Calculated properties

ordered InSn<sub>0.5</sub>Si<sub>0.5</sub>O<sub>3</sub> (P31m, #157)
functional: mBJ
effective mass of electrons: 0.34 m_0

germanium dioxide, (001) slab, about 10 Å thick, with Te for the outermost O
functional: HSEsol
E<sub>vac</sub> − E<sub>CBM</sub>: 3.74 eV

Au<sub>8</sub>Ge(110) surface (I4/mmm, #139), 18.5 Å film
functional: PET-OMat-S (machine-learned potential)
surface energy per unit area: 0.80 J m-2

BaMg<sub>3</sub> (Fm-3m, #225)
functional: GGA-PBEsol
remark: doubtful
avg. Fermi velocity v<sub>F</sub>: 3.071 10⁵ m/s